Simulation summary

crystal; case; functional; remark; result
a-Hf0.73Lu0.16Al0.11O1.86; -; r2SCAN+rVV10; "a learned potential made the glass; this method failed its lab check; its conductivities tend to be low"; "100 K thermal conductivity by the Allen-Feldman (AF) method 0.397 W/mK; 150 K thermal conductivity by the Allen-Feldman (AF) method 0.545 W/mK; 200 K thermal conductivity by the Allen-Feldman (AF) method 0.660 W/mK; 250 K thermal conductivity by the Allen-Feldman (AF) method 0.744 W/mK; 400 K thermal conductivity by the Allen-Feldman (AF) method 0.882 W/mK; 500 K thermal conductivity by the Allen-Feldman (AF) method 0.925 W/mK"
amorphous aluminum silicon boron oxynitride (Al0.8Si0.12B0.08O1.003N0.371); -; r2SCAN with HSE06's shift; a learned potential made the glass; "calculated Tauc gap 5.060 eV; n at 633 nm 1.772"
a-O-La (40 at.% La, balance O); Au_i, site-to-site average; HSE06; "this method failed its lab check; a learned potential made the glass"; "effective correlation energy U for charge state +2 -0.76 eV; effective correlation energy U for charge state +1 2.57 eV; effective correlation energy U for charge state 0 -1.75 eV"
a-Nb0.56Ti0.38Zn0.06O2.22; -; r2SCAN+rVV10; a learned potential made the glass; "dens. 4.307 g/cm3; E 83.836 GPa; average cation coordination number 5.553; average bond distance 1.953 angstrom; energy of formation from the elements -2.949 eV per atom"